Simulation summary

compound, system, functional, remark, "Zr 3d5/2 binding energy (referenced to the vacuum level of the adsorbate-free surface, calibrated to one measured line) [eV]"
monoclinic ZrO2(-111) hydroxylated to 4.5 bridged OH groups/nm², "surface Zr atom (bonded to 6 O and H; 1.3 Å below the adsorbate-free surface's top heavy atom) beside intact adsorbed SiH2I2, at a coverage of 0.75/nm²", HSE06 ΔSCF on r2SCAN+rVV10 geometries, "its lab check passed, but had no case like this; its calibration, in a metal, may not carry over; at best metastable, as a reacted form is lower; a bond of the surface opens; less sure for a transition metal in a compound", 186.33